Calculated properties

- 2H-AlN: DFT (PBEsol) separation between the nitrogen atom and each of its 3 nearest aluminum atoms 1.89 Å, radial force constant kr between N and each of its 3 nearest Al neighbours 8.8 eV/Å², interatomic distance r(N–Al) to the 4th closest Al atom 1.90 Å, N–Al stretching force constant for the 4th nearest Al atom 7.9 eV/Å²